DFT results

RPBE gives Ga2AlInO6 (R3, No. 146) (remark: doubtful: it includes the strain energy of another functional's geometry) an energy of mixing from GaAlO3 and GaInO3 in the R-3 structure of 26.35 meV/atom.